First-principles data

Q: What does GW (G₀W₀@PBE) give for WMoTe4 in P-6m2?
A: The theoretical minimum direct band gap is 1.187 eV.

Task: estimate the DFT-PBE result for ScIn2GaO6 in R3 (+2.4% biaxial strain in the (0001) plane).
Answer: theoretical minimum direct band gap 2.127 eV